Calculated properties

## tetragonal Li<sub>2</sub>SrGeO<sub>4</sub> (space group #121)
GGA-PBE results
average volume per atom: 12.1 Å3/atom

## orthorhombic K<sub>2</sub>NbClF<sub>6</sub> (space group #42)
HSE results
computed E<sub>g</sub>: 4.89 eV

## rhombohedral Au<sub>2</sub>CdSn<sub>7</sub> (space group #160)
GGA-PBEsol results
magnetic moment per atom: 0.00 μB/atom

## Ag3AuTe2 (space group P21, #4)
GGA-PBE results
formation enthalpy: -0.05 eV per atom

## monoclinic CuFeO(OH)<sub>2</sub>F (space group #9)
a study of an altermagnet's splitting in HSE06 (with r2SCAN+rVV10's k-mesh correction) results
remark: from a coarse k-mesh
HSE06 mean altermagnetic band splitting: 0.064 eV

## orthorhombic CoAsO<sub>4</sub> (space group #63), transition: Néel
r2SCAN+U fit to orders results
Néel temperature in the mean-field approximation from a fit to the energies of magnetic configurations: 129 K
θ<sub>CW</sub> (fit to energies of magnetic configurations): -65 K
magnon bandwidth from energy mapping: 27 meV
spin-wave velocity v<sub>sw</sub> from exchange constants fitted to different magnetic orders: 7.6 km/s

## Na3LiGe2O6 (space group C2/m)
an optimally tuned hybrid (PBE-based, with a spin-orbit correction) results
computed optimally tuned hybrid-functional separation between the lowest direct gap and the fundamental gap: 0.20 eV

## rhombohedral Li<sub>4</sub>SrEuPb<sub>2</sub> (space group #166)
r²SCAN results
magnetic moment per atom: 0.00 μB/atom

## RbK3ZnO3 (space group P1)
r²SCAN results
mass density: 3.13 g/cc
signed distance to the hull of all other phases (positive above): 39 meV atom⁻¹
cohesive energy of the solid: 2.99 eV per atom

## orthorhombic ThTaB<sub>4</sub> (space group #65)
r²SCAN results
magnetic moment per atom: 0.00 μB/atom

## CrMoCl6 (space group Fdd2)
HSE06+D3 results
average volume per atom: 23.0 Å3/atom

## rhombohedral CaSc<sub>2</sub>HfO<sub>6</sub> (space group #146)
r²SCAN results
mass density: 5.42 g/cc
signed distance to the hull of all other phases (positive above): 50 meV atom⁻¹
cohesive energy of the solid: 7.06 eV per atom

## orthorhombic MnBrCl (space group #62)
r2SCAN+U results
average volume per atom: 25.1 Å3/atom

## RhIrCu2Zn4 (space group P4/mmm)
r²SCAN results
computed E<sub>g</sub>: 0.00 eV

## cubic CsInCl<sub>3</sub> (space group #225)
r²SCAN results
magnetic moment per atom: 0.00 μB/atom

## monoclinic Cs<sub>2</sub>BeSiO<sub>4</sub> (space group #8)
HSE results
computed E<sub>g</sub>: 5.05 eV